DFT-r2SCAN run on amorphous In-Ga-Zn oxide (In:Ga:Zn = 1:1:2), O atom (bonded to 2 In and 2 Zn; 2.72 Å from the defect) at an O vacancy (charge 0; the missing O was bonded to 2 In and 1 Ga; nearest metals Ga at 1.5 Å, In at 1.7 Å, In at 2.2 Å, Ga at 3.3 Å and Ga at 3.5 Å) (remark: not checked against measurements; a learned potential made the glass; with the core hole its sign may differ) finished: O 1s XPS binding energy shift (initial-state approximation) referenced to the mean of all O sites in the defect-free film = -0.06 eV, initial-state O 1s core-level binding energy shift relative to the same atom in the defect-free structure = 0.12 eV
RPBE//r²SCAN+rVV10 run on α-cristobalite SiO2(101) with 4.9 single silanols per nm², etch step (*NH)2(*O)SiF + HF(g) + NH3(g) → (*NH)(*O)SiF2···*NH2 + NH3(g) (HF adding across the Si-N back bond, with NH3 as the proton's relay; NH in place of two of the site's O neighbours), 1.63 nm² cell (remark: r2SCAN+rVV10 missed its lab check on barriers; a higher saddle may lie on the way; the saddle covers only a later part of the step; the saddle covers only part of the step) finished: backward barrier from the adsorbed product state = 0.12 eV
binary-encounter-Bethe (BEB) theory on G0W0 levels//ωB97X-D3(BJ) run on gaseous 4-MeC6H4NH2, name: 4-methylaniline (remark: not checked against measurements) finished: electron energy E_max at peak ionization cross section = 72 eV
rev-vdW-DF2 with HSE06 band edges run on Al1 In1 P2 (P4̄m2, No. 115), Zr incorporated on the Al sublattice (Zr_Al), Δμi = 0 for all elements, relative to the elemental phases (remark: not checked against measurements) finished: defect formation energy at mid-gap = 0.75 eV, most stable charge state with the Fermi level at midgap = 1 e
DFT-r2SCAN run on excess Ni atom dissolved in OSG (SiCOH) with 1 methyl : 3 Si, q = +2, midgap Fermi level, mean over the most stable site in each supercell (remark: not checked against measurements; the glass is a bond-switching model) finished: insertion energy relative to bulk Ni = 4.65 eV, formation energy with μ_Ni set to the energy of an isolated Ni atom = 0.06 eV
r²SCAN with HSE06 band edges + a polaron self-interaction correction run on Dy2 O3 (Ia3̄, No. 206), Se incorporated on the O sublattice (Se_O) (remark: a charge may not be stable) finished: E_ZPL (electron capture, initial charge +1) = 3.51 eV, E_rel (e⁻ capture at q = +1) = 1.18 eV, mean phonon energy of the q → q − 1 electron-capture transition with q = +1 = 50 meV, lower limit on the Huang–Rhys factor for electron capture by a center of charge +1 = 23.8, classical electron capture barrier for charge state +1 = 1.15 eV, 300 K emission peak width (FWHM) for capture of a CBM electron by the +1 charge state = 0.66 eV
DFT (LDA) run on Mn at the Σ13 (510)[001] symmetric tilt grain boundary in bcc Mo, substituting for Mo, 3.95 solute atoms per nm² (remark: the functionals differ on the solute's moment) finished: m_Mn, magnetic moment of the Mn solute = 0.00 Bohr magnetons
rev-vdW-DF2 run on bilayer of GaSe-type Ga2SSe (Se-Ga-Ga-S from the bottom) on ZrS2 in AbC BaaB stacking, stacking listed bottom to top, anions in uppercase, layers strained to a common in-plane lattice constant (remark: not checked against measurements) finished: electrostatic potential difference (vacuum above minus vacuum below) = -242.0 mV, rigid-layer shear (C) mode frequency = 12.2 1/cm, rigid-layer compressional mode frequency = 32.4 1/cm
HSE06 on r²SCAN geometries run on amorphous oxide of In and Zn in the atomic ratio 1:5, Zn atom (bonded to 4 O at 1.95 to 2.00 Å), quenched structure 5, no defects (remark: such values missed their lab check; a learned potential made the glass) finished: nuclear quadrupole coupling constant C_Q of ⁶⁷Zn = 15.4 MHz
transition-state theory on HSE06-D3(BJ)//r²SCAN+rVV10 with a ωB97M-V cluster correction run on (2×1)-reconstructed Ge(100) surface with each dimer atom capped by a single Br, etch step (*Ge)2(*GeBr)GeBr + H2O(g) → (*Ge)2GeBr(OH) + *GeHBr (H2O breaking the Ge-Ge dimer bond), simulation cell of 1.28 nm² (remark: r2SCAN+rVV10 missed its lab check on barriers) finished: log10 of the forward rate per vacant site (s⁻¹) from the gas at a reactant partial pressure of 1 Torr and 25 °C = -20.7, log10 of the forward rate per vacant site (s⁻¹) from the gas at a reactant partial pressure of 1 Torr and 250 °C = -11.0, log10 of the forward rate per vacant site (s⁻¹) from the gas at a reactant partial pressure of 1 Torr and 600 °C = -5.7, decadic logarithm of the barrier-crossing rate constant in s⁻¹ from the adsorbed state at 25 °C = -17.2, decadic logarithm of the barrier-crossing rate constant in s⁻¹ from the adsorbed state at 250 °C = -4.6, decadic logarithm of the barrier-crossing rate constant in s⁻¹ from the adsorbed state at 600 °C = 2.1
ωB97M-V//r²SCAN+rVV10 run on beta-ZrF₄ (1̄11), ligand transfer F* + Ga(CH3)3 → CH3* + GaF(CH3)2, which hands CH3 to a top Zr atom (originally bonded to 6 F), surface area of 1.80 nm² per cell (remark: not checked against measurements) finished: energy of the deepest well located, relative to the separated reactants = -0.85 eV, reaction energy from the strongest-bound state located to the separated products = 1.97 eV
rev-vdW-DF2 run on Si₃H₈* → SiH₃SiH₂* + SiH₃* step on a mixed Co/Si-terminated CoSi(100) slab carrying 2.6 co-adsorbed acac per nm², 1.56 nm² cell, acac: acetylacetonate (remark: not checked against measurements; an adsorbate has partly split; it may split as it lands) finished: energy change of the surface reaction, each species adsorbed on its own = 0.21 eV